{"formula": "Sc2TiGeO7", "sg": "Cm", "xc": "HSE", "theoretical energy band gap [eV]": 5.96}